Computed values

Formula; Space group; Functional; Refractive index for 589 nm light polarised parallel to the a-axis; nb(589 nm); Real part of the refractive index for E ∥ c at 589 nm
orthorhombic Cd(VO)₂(PO₄)₂; Fdd2, #43; r²SCAN+U shifted to the HSE06 gap; 2.09; 1.90; 1.99